Sc2CBr2 [P-3m1]
functional: optB86b-vdW
ρ: 4.39 g/cm³
decomposition energy ΔEd (compound minus competing phases): -39 meV per atom

triclinic ZrNa2F6 [No. 2]
functional: DFT (r2SCAN)
ρ: 3.48 g/cm³
decomposition energy ΔEd (compound minus competing phases): 9 meV per atom
cohesive energy: 5.09 eV per atom

trigonal Sn2Pt2Cs [No. 164]
functional: DFT (r2SCAN)
ρ: 8.39 g/cm³
decomposition energy ΔEd (compound minus competing phases): 198 meV per atom
cohesive energy: 4.06 eV per atom
Fermi-level density of states: 0.52 per eV per atom

tetragonal Pt2Y2Gd3Sb [No. 121]
functional: DFT (PBE)
ρ: 9.16 g/cm³
decomposition energy ΔEd (compound minus competing phases): 5 meV per atom
cohesive energy: 5.13 eV per atom
Fermi-level density of states: 0.93 per eV per atom

rhombohedral Cu2Ca3Li3P2 [No. 160]
functional: DFT (PBE)
ρ: 2.78 g/cm³
decomposition energy ΔEd (compound minus competing phases): 57 meV per atom
cohesive energy: 3.08 eV per atom
Fermi-level density of states: 0.35 per eV per atom

La3Sc2Ge3 [P4/mmm]
functional: DFT (r2SCAN)
ρ: 5.37 g/cm³
decomposition energy ΔEd (compound minus competing phases): 51 meV per atom
cohesive energy: 4.78 eV per atom
Fermi-level density of states: 0.78 per eV per atom

Cs2NaBiBr6 [Fm-3m]
functional: DFT (r2SCAN)
ρ: 4.31 g/cm³
decomposition energy ΔEd (compound minus competing phases): -3 meV per atom
cohesive energy: 2.84 eV per atom

tetragonal ZnCuS2 [No. 115]
functional: DFT (r2SCAN)
ρ: 4.36 g/cm³
decomposition energy ΔEd (compound minus competing phases): 32 meV per atom
cohesive energy: 3.42 eV per atom
Fermi-level density of states: 0.59 per eV per atom